Calculated properties

r2SCAN+rVV10 predicts that KRbGeSe₂S in C2/m has an electrons per atom (filled shells, Rb 4p) of 6.0, a band centre from the valence band top (filled shells, Rb 4p) of -10.16 eV, an electrons per atom (filled shells, K 3p) of 6.0, a band centre from the valence band top (filled shells, K 3p) of -13.00 eV, an electrons per atom (filled shells, Ge 4s) of 1.2 and a band centre from the valence band top (filled shells, Ge 4s) of -9.37 eV.
DFT (r2SCAN) predicts that RuPr₂NaO₆ in P2₁/c has a bulk modulus of 123 GPa.
DFT (r2SCAN) gives Ag₆MgGe in P4/mmm a mean Bader charge (Mg) of 1.56 e, a mean Bader charge (Ag) of -0.25 e and a mean Bader charge (Ge) of -0.05 e.
r2SCAN+rVV10 gives C₁₅H₂₁Br₃ in R3 an electron mass (in the ab plane) of 7.6 m_e and an electron mass (along c) of 2.0 m_e.
DFT (r2SCAN) predicts that Ba4ZnIn3 in P4/mmm has a nearest neighbours (Ba–Zn) of 3.60 Å and a nearest neighbours (Ba–In) of 3.67 Å.
r2SCAN+U predicts that Mg30ZnNiO32 in P4/mmm has a gap slope with pressure of 10.0 meV/GPa, a calculated gap slope with log volume of -1.69 eV and a hydrostatic bulk modulus of 169 GPa.
r2SCAN+rVV10 gives Nd₂TeS₂ in P3̄m1 a band centre from the valence band top (filled shells, S 3p) of -2.40 eV.
DFT (r2SCAN) predicts that AlCuLaGe₂ in I4̄m2 has a mean Bader basin volume (La) of 22.4 Å³, a mean Bader basin volume (Cu) of 15.5 Å³, a mean Bader basin volume (Al) of 8.9 Å³ and a mean Bader basin volume (Ge) of 24.9 Å³.
r2SCAN+rVV10 predicts that PaTlBr₆ in R3̄ has a nearest neighbours (Pa–Br) of 2.71 Å and a nearest neighbours (Tl–Br) of 3.28 Å.
DFT (r2SCAN) gives ZrCaCsF₇ in Cmcm a nearest neighbours (Zr–F) of 2.03 Å, a nearest neighbours (Ca–F) of 2.27 Å and a nearest neighbours (Cs–F) of 3.05 Å.
r2SCAN+rVV10 predicts that Pb₂Tl₂Te₃ in C2/m has a mean Bader basin volume (Tl) of 33.5 Å³, a mean Bader basin volume (Pb) of 30.1 Å³ and a mean Bader basin volume (Te) of 39.9 Å³.
DFT (r2SCAN) gives Na₂GePoO₆ in P3̄1c a distance to the next valence band of 0.00 eV.
DFT (r2SCAN) gives SnY₆P₂S₃ in C2/m an elastic constant (C11) of 177 GPa, an elastic constant (C12) of 34.1 GPa, an elastic constant (C13) of 30.8 GPa, an elastic constant (C22) of 140 GPa, an elastic constant (C23) of 71.8 GPa and an elastic constant (C33) of 148 GPa.
hybrid DFT (HSE06) predicts that InBrF2 in C2/m has a calculated band gap of 4.14 eV.
DFT (r2SCAN) gives AlCu₂Mg₃La₂ in Cm a field gradient Vzz (Al) of 1.09 ×10²¹ V/m², a field gradient's asymmetry (Al) of 0.02, a quadrupole coupling size (Al) of 3.87 MHz and a highest NQR line (Al) of 1.16 MHz.
r2SCAN+SOC predicts that Co₃MnTi₂ in P3̄m1 has a spin magnetisation of 0.91 T.